{"compound": "(2×1) Si(100) with H on every dimer atom, one each", "system": "etch step H2O2(g) → H2O (near the surface, with no covalent bond to it) + O (on its neighbour Si and the site's own Si), with the surface's Si-Si (the named bond) parted (the first reaction of H2O2 near the Si-Si back bond of (*Si)2SiF2; once the site has reacted with 1 HF), 1.18 nm^2 surface supercell", "method": "transition-state theory on rev-vdW-DF2//r2SCAN+rVV10", "remark": "r2SCAN+rVV10 missed its lab check on barriers; another bond may react more easily", "log10 of the rate of crossing the barrier in s⁻¹ (from the gas at 1 Torr, per free site, 25 °C)": 0.2, "log10 of the rate of crossing the barrier in s⁻¹ (from the gas at 1 Torr, per free site, 250 °C)": 1.0, "log10 of the rate of crossing the barrier in s⁻¹ (from the gas at 1 Torr, per free site, 600 °C)": 1.6, "log10 of the rate constant of crossing the barrier in s⁻¹ (from the adsorbed state, 25 °C)": 6.5, "log10 of the rate constant of crossing the barrier in s⁻¹ (from the adsorbed state, 250 °C)": 8.9, "log10 of the rate constant of crossing the barrier in s⁻¹ (from the adsorbed state, 600 °C)": 10.2}
{"compound": "α-cristobalite SiO2(101) with 4.9 single silanols per nm²", "system": "etch step (*O)3SiBr + H2O(g) → (*O)2SiBr(OH) + *OH (H2O breaking the Si-O back bond), 1.63 nm² cell", "method": "transition-state theory on rev-vdW-DF2//r2SCAN+rVV10", "remark": "r2SCAN+rVV10 missed its lab check on barriers; a lower path may exist", "log10 of the rate of crossing the barrier in s⁻¹ (from the gas at 1 Torr, per free site, 25 °C)": -18.2, "log10 of the rate of crossing the barrier in s⁻¹ (from the gas at 1 Torr, per free site, 250 °C)": -9.7, "log10 of the rate of crossing the barrier in s⁻¹ (from the gas at 1 Torr, per free site, 600 °C)": -5.0, "log10 of the rate constant of crossing the barrier in s⁻¹ (from the adsorbed state, 25 °C)": -16.8, "log10 of the rate constant of crossing the barrier in s⁻¹ (from the adsorbed state, 250 °C)": -4.6, "log10 of the rate constant of crossing the barrier in s⁻¹ (from the adsorbed state, 600 °C)": 1.9}